According to r2SCAN, Mg3Ir (P63/mmc) has a density of states at the Fermi level of 0.35 per eV per atom. At the r2SCAN level, tetragonal Eu2Pt3CuSi4 (P-4m2) shows a density of states at the Fermi level of 0.63 per eV per atom. According to r2SCAN, ZrFeP (Pnma) has a density of states at the Fermi level of 0.41 per eV per atom. According to r2SCAN, NiZnSn (P4/nmm) has a density of states at the Fermi level of 0.49 per eV per atom. At the r2SCAN level, orthorhombic HfMnB4 (Pbam) shows a density of states at the Fermi level of 0.23 per eV per atom. According to r2SCAN, triclinic TbCoSn2 (P-1) has a density of states at the Fermi level of 0.29 per eV per atom. According to r2SCAN, orthorhombic Y5Si4 (Pnma) has a density of states at the Fermi level of 0.70 per eV per atom. At the r2SCAN level, tetragonal Y2PtAu3Al4 (P-4m2) shows a density of states at the Fermi level of 0.42 per eV per atom. According to r2SCAN, Sc4Co2Sn5 (P2/m) has a density of states at the Fermi level of 0.40 per eV per atom. At the r2SCAN level, orthorhombic Ba4Au3Ga (Pmm2) shows a density of states at the Fermi level of 0.60 per eV per atom. At the r2SCAN level, TlBaSrCa2Cu3O9 (Pm) shows a density of states at the Fermi level of 0.16 per eV per atom. At the r2SCAN level, TiMo4Al (C2/m) shows a density of states at the Fermi level of 0.77 per eV per atom.